Crystal  Method  Remark  Bond dissociation energy at 0 K [eV]
gas-phase dissociation SiMe3(NHtBu) → SiMe3 + NHtBu  B2GP-PLYP-D3(BJ)//ωB97X-D3(BJ)  not checked against measurements  4.34
gas-phase dissociation CuCp(PF3) → Cu(PF3) + Cp  B2GP-PLYP-D3(BJ)//ωB97X-D3(BJ)  not checked against measurements  4.11
the gas-phase dissociation COF2 → CF2 + O  CCSD(T)//ωB97X-D3(BJ)  not checked against measurements  6.69
the gas-phase dissociation BCl(OMe) → BCl + OCH3  CCSD(T)//ωB97X-D3(BJ)  not checked against measurements  4.02
vapor-phase elimination of atomic F from BrF₃ to give BrF₂  r2SCAN-D4//ωB97X-D3(BJ)  not checked against measurements  2.33
gas-phase dissociation HfH(iPr)3 → Hf(iPr)3 + H  PBE0-D3(BJ)//ωB97X-D3(BJ)  not checked against measurements  3.45
gas-phase dissociation PdCp(OH) → Pd(OH) + Cp  r2SCAN-D4//ωB97X-D3(BJ)  not checked against measurements; a ground state's spin is unsure  2.57
vapor-phase elimination of atomic I from SbI₂ to give SbI  ωB97M-V//ωB97X-D3(BJ)  not checked against measurements  1.94
the gas-phase dissociation SeH(SH) → SeH + SH  PBE0-D3(BJ)//ωB97X-D3(BJ)  not checked against measurements  2.40
vapor-phase elimination of atomic H from CH₂I₂ to give CHI₂  ωB97M-V//ωB97X-D3(BJ)  not checked against measurements  4.10
gas-phase dissociation InH2(NEtMe) → InH(NEtMe) + H  PBE0-D3(BJ)//ωB97X-D3(BJ)  not checked against measurements  2.90
gas-phase dissociation Ir(MeCp)(CO)2 → Ir(MeCp)(CO) + CO  B2GP-PLYP-D3(BJ)//ωB97X-D3(BJ)  not checked against measurements; a ground state's spin is unsure  3.22